Calculated properties

Crystal & Case & Method & Remark & Result \\
\hline
surface reaction cyclo[C(CH₂CH₃)(SiCl₂)CHCHCHCH]* -> cyclo[C(CH₂CH₃)(SiCl)CHCHCHCH]* + Cl* on mixed Ni–Si-terminated NiSi(010) (cell setting with b < a < c) & - & harmonic transition-state theory on RPBE//rev-vdW-DF2 & the saddle has no imaginary mode on a rigid slab; may include a sideways shift of the top layer, which this method favours & log₁₀ of the forward rate constant k_f (s⁻¹) at 200 °C 7.9; log₁₀ of the forward rate constant k_f (s⁻¹) at 300 °C 8.7; log₁₀ of the forward rate constant k_f (s⁻¹) at 400 °C 9.3; log10 of the reverse rate coefficient in s⁻¹ per surface site at 300 °C, for unit coverages of the reacting species 7.2 \\
reaction CHC* → CH* + C* on Sc/Si-terminated ScSi(010) (axes c < a < b) & - & harmonic transition-state theory on RPBE//rev-vdW-DF2 & - & log₁₀ of the forward rate constant k_f (s⁻¹) at 200 °C -5.4; log₁₀ of the forward rate constant k_f (s⁻¹) at 300 °C -2.2; log₁₀ of the forward rate constant k_f (s⁻¹) at 400 °C 0.1; log10 of the reverse rate coefficient in s⁻¹ per surface site at 300 °C, for unit coverages of the reacting species 4.9 \\
WO₂Cl₂(a) → WO₂Cl(a) + Cl(a) on Si-terminated t-WSi₂(112) predosed to a coverage of 12.9 O atoms/nm² & supercell area of 1.24 nm² & harmonic transition-state theory on RPBE//rev-vdW-DF2 & the surface itself rearranges; an adsorbed state may be short-lived; it may split as it lands; may include a further rebuilding of the surface & log₁₀ of the forward rate constant k_f (s⁻¹) at 200 °C -4.5; log₁₀ of the forward rate constant k_f (s⁻¹) at 300 °C -1.6; log₁₀ of the forward rate constant k_f (s⁻¹) at 400 °C 0.4 \\
reaction Rh(MeCp)(chd)* → Rh(cyclo[CH2CHCHCHCHCH])(MeCp)* + H* on Rh(100) & chd: 1,3-cyclohexadiene & harmonic transition-state theory on optB88-vdW//rev-vdW-DF2 & the same calculation in rev-vdW-DF2 missed its lab check on barriers; an adsorbed state has a lower form, perhaps behind a barrier; a lower path, on which other bonds change too, may exist & log₁₀ of the forward rate constant k_f (s⁻¹) at 200 °C 4.4; log₁₀ of the forward rate constant k_f (s⁻¹) at 300 °C 5.8; log₁₀ of the forward rate constant k_f (s⁻¹) at 400 °C 6.8 \\
RuCl₂(CO)₃* → RuCl(CO)₃* + Cl* on Ru(0001) precovered with 3.9 Cl/nm² & supercell area of 1.02 nm² & harmonic transition-state theory on rev-vdW-DF2 & this method missed its lab check on clean surfaces' barriers; the layer rearranges into a higher form than its reference, and a lower one may exist; may be too fast, as any rise to the separated fragments isn't counted & log₁₀ of the forward rate constant k_f (s⁻¹) at 200 °C 10.5; log₁₀ of the forward rate constant k_f (s⁻¹) at 300 °C 10.8; log₁₀ of the forward rate constant k_f (s⁻¹) at 400 °C 11.0 \\
the reaction SiH3CH3* → SiH2CH3* + H* on Si-terminated C54-TiSi2(111) precovered with 1.7 C6H6 per nm² & 1.82 nm² cell & harmonic transition-state theory on optB88-vdW//rev-vdW-DF2 & the same calculation in rev-vdW-DF2 missed its lab check on clean surfaces' barriers; an adsorbed state may be short-lived & log₁₀ of the forward rate constant k_f (s⁻¹) at 200 °C 11.8; log₁₀ of the forward rate constant k_f (s⁻¹) at 300 °C 11.9; log₁₀ of the forward rate constant k_f (s⁻¹) at 400 °C 12.0 \\
surface reaction N₂H₄* → NH₂NH* + H* over Mo(321) in the presence of 1.8 adsorbed acac groups per nm² & 1.67 nm² cell, acac: acetylacetonate & harmonic transition-state theory on r²SCAN+rVV10//rev-vdW-DF2 & the same calculation in rev-vdW-DF2 missed its lab check on clean surfaces' barriers; the layer has a lower arrangement that the search missed & log₁₀ of the forward rate constant k_f (s⁻¹) at 200 °C 8.8; log₁₀ of the forward rate constant k_f (s⁻¹) at 300 °C 9.5; log₁₀ of the forward rate constant k_f (s⁻¹) at 400 °C 10.0; log10 of the reverse rate coefficient in s⁻¹ per surface site at 300 °C, for unit coverages of the reacting species -3.9 \\
O₂* dissociation to 2 O* on Ir(211) pre-covered with 9.1 O atoms/nm² & supercell area of 1.09 nm² & harmonic transition-state theory on r²SCAN+rVV10//rev-vdW-DF2 & the same calculation in rev-vdW-DF2 missed its lab check on clean surfaces' barriers; the layer rearranges into a higher form than its reference, and a lower one may exist; the layer has a lower arrangement that the search missed; the search may have missed a lower arrangement of the layer & log₁₀ of the forward rate constant k_f (s⁻¹) at 200 °C 9.6; log₁₀ of the forward rate constant k_f (s⁻¹) at 300 °C 10.2; log₁₀ of the forward rate constant k_f (s⁻¹) at 400 °C 10.7; log10 of the reverse rate coefficient in s⁻¹ per surface site at 300 °C, for unit coverages of the reacting species -1.6 \\
the reaction HfCp2Cl* → HfCpCl* + (Cp)* on Hf/N-terminated HfN(100) & - & harmonic transition-state theory on r²SCAN+rVV10//rev-vdW-DF2 & the same calculation in rev-vdW-DF2 missed its lab check on barriers & log₁₀ of the forward rate constant k_f (s⁻¹) at 200 °C 11.2; log₁₀ of the forward rate constant k_f (s⁻¹) at 300 °C 11.5; log₁₀ of the forward rate constant k_f (s⁻¹) at 400 °C 11.7; log10 of the reverse rate coefficient in s⁻¹ per surface site at 300 °C, for unit coverages of the reacting species 7.3 \\
reaction ZrCp2Cl2* + H* → ZrCpCl2* + CpH* on Al-terminated D023-ZrAl3(110) & - & harmonic transition-state theory on RPBE//rev-vdW-DF2 & a lower path, on which other bonds change too, may exist; only an estimate, as no saddle converged & lg(k_f/s⁻¹) at 200 °C, site-normalised, unit coverages -9.2; lg(k_f/s⁻¹) at 300 °C, site-normalised, unit coverages -5.3; lg(k_f/s⁻¹) at 400 °C, site-normalised, unit coverages -2.6; log10 of the reverse rate coefficient in s⁻¹ per surface site at 300 °C, for unit coverages of the reacting species -4.2 \\
HCO* → CO* + H* on the Al-terminated NiAl(100) surface & - & harmonic transition-state theory on optB88-vdW//rev-vdW-DF2 & the same calculation in rev-vdW-DF2 missed its lab check on barriers & log₁₀ of the forward rate constant k_f (s⁻¹) at 200 °C -5.8; log₁₀ of the forward rate constant k_f (s⁻¹) at 300 °C -2.4; log₁₀ of the forward rate constant k_f (s⁻¹) at 400 °C 0.0; log10 of the reverse rate coefficient in s⁻¹ per surface site at 300 °C, for unit coverages of the reacting species 1.3 \\
the reaction SiF* + H* → HF* + Si* on Pt(111) & - & harmonic transition-state theory on optB88-vdW//rev-vdW-DF2 & the same calculation in rev-vdW-DF2 missed its lab check on barriers & lg(k_f/s⁻¹) at 200 °C, site-normalised, unit coverages -8.7; lg(k_f/s⁻¹) at 300 °C, site-normalised, unit coverages -4.9; lg(k_f/s⁻¹) at 400 °C, site-normalised, unit coverages -2.2; log10 of the reverse rate coefficient in s⁻¹ per surface site at 300 °C, for unit coverages of the reacting species 10.0 \\
the reaction Co(Me-amd)2* → Co(CH3NC(CH3)NCH2)(Me-amd)* + H* on Co/Si-terminated CoSi(100) precovered with 2.6 N(CH3)2 per nm² & 1.56 nm² cell, Me-amd: N,N'-dimethylacetamidinate & harmonic transition-state theory on RPBE//rev-vdW-DF2 & may be too fast, as any rise to the separated fragments isn't counted; the reactant is unbound in this method, so this means little & log₁₀ of the forward rate constant k_f (s⁻¹) at 200 °C -2.5; log₁₀ of the forward rate constant k_f (s⁻¹) at 300 °C 0.3; log₁₀ of the forward rate constant k_f (s⁻¹) at 400 °C 2.3 \\
dissociation of adsorbed Cp into adsorbed cyclo[CCHCHCHCH] and an adsorbed H atom on the Si-terminated Mo₅Si₃(110) surface & - & harmonic transition-state theory on r²SCAN+rVV10//rev-vdW-DF2 & the same calculation in rev-vdW-DF2 missed its lab check on barriers & log₁₀ of the forward rate constant k_f (s⁻¹) at 200 °C 6.3; log₁₀ of the forward rate constant k_f (s⁻¹) at 300 °C 7.5; log₁₀ of the forward rate constant k_f (s⁻¹) at 400 °C 8.4; log10 of the reverse rate coefficient in s⁻¹ per surface site at 300 °C, for unit coverages of the reacting species 2.7 \\
surface reaction CH₃N(CH₃)CHCH_ads → CH₃N(CH₂)CHCH_ads + H_ads on CoSi₂(110), Co/Si termination & - & harmonic transition-state theory on r²SCAN+rVV10//rev-vdW-DF2 & the same calculation in rev-vdW-DF2 missed its lab check on barriers & log₁₀ of the forward rate constant k_f (s⁻¹) at 200 °C 3.6; log₁₀ of the forward rate constant k_f (s⁻¹) at 300 °C 5.1; log₁₀ of the forward rate constant k_f (s⁻¹) at 400 °C 6.2; log10 of the reverse rate coefficient in s⁻¹ per surface site at 300 °C, for unit coverages of the reacting species 5.5 \\
the reaction MoCp2* + H* → Mo(Cp)* + CpH* on Mo/N-terminated β-Mo2N(001) & - & harmonic transition-state theory on optB88-vdW//rev-vdW-DF2 & the same calculation in rev-vdW-DF2 missed its lab check on barriers; an adsorbate's ring lies on the surface, and has nearly left its metal; a lower path, on which other bonds change too, may exist; only an estimate, as no saddle converged & lg(k_f/s⁻¹) at 200 °C, site-normalised, unit coverages -10.8; lg(k_f/s⁻¹) at 300 °C, site-normalised, unit coverages -6.4; lg(k_f/s⁻¹) at 400 °C, site-normalised, unit coverages -3.3 \\
Me-amd(ads) + O(ads) → CH₃NC(CH₃)NCH₂(ads) + OH(ads) on Co(0001) & Me-amd: N,N'-dimethylacetamidinate & harmonic transition-state theory on rev-vdW-DF2 & this method missed its lab check on barriers & lg(k_f/s⁻¹) at 200 °C, site-normalised, unit coverages 1.3; lg(k_f/s⁻¹) at 300 °C, site-normalised, unit coverages 3.4; lg(k_f/s⁻¹) at 400 °C, site-normalised, unit coverages 4.8; log10 of the reverse rate coefficient in s⁻¹ per surface site at 300 °C, for unit coverages of the reacting species 4.6 \\
bond scission of adsorbed CHCHCH that gives C₂H₂* and CH* on the Al-terminated (101̄1) surface of Ni₂Al₃ & - & harmonic transition-state theory on r²SCAN+rVV10//rev-vdW-DF2 & the same calculation in rev-vdW-DF2 missed its lab check on barriers; a much lower path may exist & log₁₀ of the forward rate constant k_f (s⁻¹) at 200 °C -2.5; log₁₀ of the forward rate constant k_f (s⁻¹) at 300 °C 0.2; log₁₀ of the forward rate constant k_f (s⁻¹) at 400 °C 2.1; log10 of the reverse rate coefficient in s⁻¹ per surface site at 300 °C, for unit coverages of the reacting species -7.8 \\
surface reaction CH₃CHO_ads → CH₃CO_ads + H_ads on RuAl(110), Al/Ru termination & - & harmonic transition-state theory on rev-vdW-DF2 & this method missed its lab check on barriers & log₁₀ of the forward rate constant k_f (s⁻¹) at 200 °C 13.0; log₁₀ of the forward rate constant k_f (s⁻¹) at 300 °C 13.0; log₁₀ of the forward rate constant k_f (s⁻¹) at 400 °C 13.0; log10 of the reverse rate coefficient in s⁻¹ per surface site at 300 °C, for unit coverages of the reacting species 7.1; base-10 logarithm of the reactive sticking coefficient at 300 °C 0.0 \\